r2SCAN on HSE06 geometries gives the (S_O + Zr_Hf) complex in baddeleyite-type HfO₂ (charge +1, spin 1/2, on the O site with 3 Hf at a mean 2.08 Å, about C1 symmetry, nucleus: Hf with 6 O at 2.05 to 2.25 Å and 1 S at 2.43 Å, 2.43 Å from the atom with the most spin) (remark: this charge is never the stable one; the isotropic part lacks core polarization) a Hf-177 isotropic HFCC of 9.03 MHz and a dipolar ¹⁷⁷Hf hyperfine coupling constant T (A∥ = a_iso + 2T) of 3.09 MHz.

DD-PBE0 on HSE06 geometries predicts that the (W_Hf + Hᵢ) complex in ordered Hf₀.₅Zr₀.₅O₂ (No. 7) (polar orthorhombic phase, Hf and Zr in alternate (001) planes, charge 0, spin 1/2, about C1 symmetry, nucleus: Hf with 7 O at 2.04 to 2.28 Å, 3.82 Å from the atom with the most spin) (remark: hardly checked against measurements for such a metal; the isotropic part lacks core polarization) has a Hf-177 isotropic HFCC of 6.81 MHz and a dipolar ¹⁷⁷Hf hyperfine coupling constant T (A∥ = a_iso + 2T) of 0.48 MHz.